DFT results

Formula	Case	Functional	Remark	Result
O-vacancy defect near the interface of an amorphous La2O3 film on amorphous SiO2	0.3 Å into the amorphous SiO2 from interface 1, total charge 0, reaction: the O vacancy + H2 → 2 H on its cations	r²SCAN	one path at one site in one model; the H2 is bound to the site; the start is hardly a minimum; not checked against measurements	energy of the initial state with respect to the neutral site plus free H2 0.39 eV
regular Si-O bond near the interface of SiO2 on the polar faces of 4H-SiC (model 3)	0.2 Å into the amorphous SiO2 from interface 1, the Si face, (0001), of 4H-SiC against SiO2, total charge 0, reaction: Si-O + H2 → Si-H + H-O	HSE06	one path at one site in one model; not checked against measurements	energy of the initial state with respect to the neutral site plus free H2 0.14 eV; energy of the transition state with respect to the neutral site plus free H2 2.17 eV; ΔE_FS vs. neutral site + H2(g) 0.25 eV
intact Si-O bond near the HfO2/SiO2/Si(110) interface	1.0 Å into the amorphous SiO2 from interface 1, the upper (110) face of Si against SiO2, total charge 0, reaction: among the atoms of Si-O + H2, a step that breaks H-H and forms O-H and Si-H	r2SCAN+rVV10	one path at one site in one model; may include a change elsewhere in the stack; the reactants have a lower arrangement; not checked against measurements	energy of the initial state with respect to the neutral site plus free H2 0.77 eV